First-principles data

## CH₂C(O)CCHC(a) → CHC(O)CCHC(a) + H(a) on the Ir(100) facet
rev-vdW-DF2 results
remark: this method missed its lab check
E_TS − E_IS, with the adsorbed reactant as initial state: 0.37 eV

## dissociation step *Rh(CH₂CHCH₂)(CO)₂ → *Rh(CH₂CHCH₂)(CO) + *CO on O/Rh(211) with 7.5 O atoms per nm² already on the surface, slab area 1.07 × 10⁻¹⁴ cm² per cell
RPBE//rev-vdW-DF2 results
remark: the layer rearranges into a higher form than its reference, and a lower one may exist
E_TS − E_IS, with the adsorbed reactant as initial state: 0.23 eV
transition-state energy referenced to the vapor-phase reactant: 0.03 eV

## reaction Ru(chd)(CO)3* → Ru(chd)(CO)2* + CO* on Ru(0001) precovered with 7.5 CO per nm², 1.59 nm² cell, chd: 1,3-cyclohexadiene
optB88-vdW//rev-vdW-DF2 results
remark: the same calculation in rev-vdW-DF2 missed its lab check on clean surfaces' barriers
E_TS − E_IS, with the adsorbed reactant as initial state: 0.18 eV
transition-state energy referenced to the vapor-phase reactant: -2.86 eV
transition-state destabilization relative to the clean surface, both energies referenced to the gas (positive = less stable): 0.48 eV

## AlHF(ads) → AlF(ads) + H(ads) on Al-terminated NiAl(100)
RPBE//rev-vdW-DF2 results
E_TS − E_IS, with the adsorbed reactant as initial state: 0.35 eV

## conversion of adsorbed Mo(acac)3 into adsorbed Mo(CH₃C(O)CC(CH₃)O)(acac)2 plus adsorbed H on Mo(110) covered beforehand with 14.3 Zn per nm², 1.75 nm² cell, acac: acetylacetonate
r²SCAN+rVV10//rev-vdW-DF2 results
remark: the same calculation in rev-vdW-DF2 missed its lab check on clean surfaces' barriers
E_TS − E_IS, with the adsorbed reactant as initial state: 2.10 eV
transition-state energy referenced to the vapor-phase reactant: 1.31 eV

## reaction Al(CH3)(Cp)* → Al(CH3)* + (Cp)* on Al/Ru-terminated RuAl(110)
r²SCAN+rVV10//rev-vdW-DF2 results
remark: the same calculation in rev-vdW-DF2 missed its lab check; an adsorbate's ring lies on the surface, and has nearly left its metal; the slab's lower magnetic state isn't used
E_TS − E_IS, with the adsorbed reactant as initial state: 0.12 eV